Calculated properties

| Formula | Space group | Theory | Result |
|---|---|---|---|
| SrFe2Si2 | I4/mmm | r2SCAN with spin–orbit coupling | magneto-crystalline anisotropy energy density K_MCA 0.013 MJ/m³; magnetic anisotropy ΔE 0.0035 meV per magnetic atom |
| C36 TiCo2 | - | r2SCAN with spin–orbit coupling | magneto-crystalline anisotropy energy density K_MCA 0.11 MJ/m³; magnetic anisotropy ΔE 0.012 meV per magnetic atom; magnetocrystalline anisotropy field μ₀H_A 0.43 T; κ (magnetic hardness) 0.58; theoretical maximum energy product 78 kJ/m³ |